Simulation summary

crystal & symmetry & case & theory & remark & result & lab value \\
\hline
Ti₃Co₂Cu intermetallic & P4/mmm, tetragonal & biaxially strained by -3% in the (001) plane & PET-OMat-S (machine-learned potential) & - & volume 13.4 Å³/atom & - \\
indium tin oxide In₄SnO₈ & C2/m, monoclinic & - & DFT-LDA & doubtful & directional harmonic mean hole mass ⟨1/m_h*⟩⁻¹ 3.658 m_0 & - \\
ferroelectric LiTaO₃ & R3c, rhombohedral & - & GGA-PBEsol & - & lowest optical phonon frequency at Γ (imaginary shown as negative) 138.5 cm-1; lattice thermal conductivity at 300 K, averaged over x, y and z 6.111 W m⁻¹ K⁻¹; κ_ph(300 K) perpendicular to the c axis 5.357 W m⁻¹ K⁻¹; isotropic average of the lattice thermal conductivity tensor at 300 K in the absence of isotopic disorder 6.122 W m⁻¹ K⁻¹ & thermal conductivity = 4.4 W/(m K) (trigonal), thermal conductivity = 4.4 W/(m K) (298 K) \\
gallium aluminum nitride GaAl₂N₃ & I-4m2, tetragonal & - & GGA-PBEsol & - & lowest optical phonon frequency at Γ (imaginary shown as negative) 210.6 cm-1; lattice thermal conductivity at 300 K, averaged over x, y and z 118.5 W m⁻¹ K⁻¹; κ_ph(300 K) perpendicular to the c axis 142.1 W m⁻¹ K⁻¹; isotropic average of the lattice thermal conductivity tensor at 300 K in the absence of isotopic disorder 124.0 W m⁻¹ K⁻¹ & - \\
magnesium scandium aluminum oxide MgScAlO₄ & R3m, rhombohedral & - & AM05 & - & computed lowest direct band-gap energy E_dir 4.432 eV & - \\
ordered Sn₀.₅Si₀.₅O₂ & P2/c, monoclinic & - & r²SCAN & without LO-TO splitting & top zone-centre optical mode 857 cm-1 & - \\
Li2PbGeS4 & I-42m & on the lattice of Li2PbGeSe4 & r²SCAN & without LO-TO splitting & top zone-centre optical mode 357 cm-1 & - \\
1T-PdSe2 & P-3m1 & at 20 GPa & GGA-PBEsol & - & lowest optical phonon frequency at Γ (imaginary shown as negative) 129.8 cm-1 & - \\
Ir₂PtNi intermetallic & I-4m2, tetragonal & with the lattice vectors of Ir₂CoNi & PET-OMat-S (machine-learned potential) & without LO-TO splitting & top zone-centre optical mode 269 cm-1 & - \\
Nb₂Co intermetallic & I4/mmm, tetragonal & - & WC & - & density of states within about 0.2 eV of the Fermi energy 1.011 states/eV per atom; mean Fermi velocity ⟨v_F⟩ 2.968 10⁵ m/s; degree of spin polarisation around E_F -14.49 %; maximum local spin moment 0.626 μ_B & - \\
RuRh₂Pt intermetallic & I-4m2, tetragonal & - & r2SCAN+rVV10 & - & ΔE_f 0.01 eV per atom & - \\
BaNb2O6 & C2/m & - & r²SCAN & - & mean Nb–neighbor distance (6 nearest neighbors) 2.028 Å & - \\